Al3NAs2 (space group I-4m2) by DFT-r2SCAN => Debye temperature from elastic wave velocities 488.0 K
WTiO4 (space group Cmmm) by DFT-PBE => min. optical phonon freq. at Γ (imag. as negative) 130.4 1/cm
ScB5N6 (space group P-6m2) by PBE+D3(BJ) => cell volume per atom 10.2 Å³ per atom
In3GaSb4 (space group Amm2) by DFT-PBEsol (remark: doubtful) => Debye temperature from elastic wave velocities 197.1 K
Bi₂ZnTe₄, two-dimensional (2D) nanosheet by DFT-PBEsol => computed minimum direct band gap 1.004 eV
Ga₄Cu₄NiPt (space group P4mm, no. 99) by PW91 => ΔH_f -0.11 eV atom⁻¹
Cs6OCl4 (space group R-3c), +2% uniaxial strain along [0001] by DFT-PBEsol => E_strained − E_unstrained 1.043 meV atom⁻¹, uniaxial stress σ (positive in tension) 0.445 GPa
Mo4SSeTe6 (space group Pm), -1.5% uniaxial strain along [010] by DFT-r2SCAN => conduction-band effective mass 0.54 m_0